Calculated properties

ωB97M-V/SMD//B3LYP-D4 run on HF/H3O⁺-mediated P-O bond breaking in PO(OH)2-OPO(OH)2 (phosphosilicate glass cluster model) in water, 1 M pre-complexed etchant, +3 explicit H2O, associative route (remark: this method missed its lab check) finished: free-energy difference at 25 °C (first intermediate, an adduct, minus separated reactants) = 32.4 kJ mol⁻¹
ωB97M-V/C-PCM//B3LYP-D4 run on Hf(OH)3-OHf(OH)3 + H2C2O4 Hf-O bond-cleavage step in water, on a cluster model of HfO2, with 3 extra explicit water molecules and 1 M etchant, route where the new group first attaches to the metal (remark: this method missed its lab check; includes the metal's uptake of water; the metal may hold too few waters; forms with a further bridge, which can be much lower, were left out) finished: Gibbs free energy at 25 °C of intermediate Int1 (after the metal binds a new ligand other than water, before bond cleavage) referenced to the infinitely separated reactants = -189.4 kJ mol⁻¹, Gibbs free energy change ΔG on going from the separated reactants to the second TS (Hf–O bond formation) at 25 °C = -156.7 kJ mol⁻¹, relative Gibbs energy ΔG of INT2 (bond uncleaved, incoming non-water group bound to the metal, 25 °C, separated reactants as zero) = -219.9 kJ mol⁻¹, free energy of the third transition state (Hf-O bond breaking) with respect to the isolated reactants at 25 °C = -165.4 kJ mol⁻¹, free energy of the product complex with respect to the isolated reactants at 25 °C = -207.0 kJ mol⁻¹